First-principles data

CrB-type ScGa / PET-OMat-S (machine-learned potential) (remark: without LO-TO splitting) / highest-frequency Γ mode without LO–TO splitting: 234 cm⁻¹